monoclinic Te2GeO6 [P21/c, monoclinic], P-on-O substitution (site 2 of 3), 1 in every 24 substituted / PBEsol / total magnetic moment per cell: 1 Bohr magnetons / highest spin moment of any atom: 0.379 Bohr magnetons
orthorhombic sodium cuprate(III) [Cmcm, orthorhombic], neutral Na self-interstitial, supercell of 32 atoms / MS2 (remark: doubtful: the moment doesn't fit the electron count, so bands are partly filled on this k-mesh) / total magnetic moment per cell: 0.835 Bohr magnetons / highest spin moment of any atom: 0.177 Bohr magnetons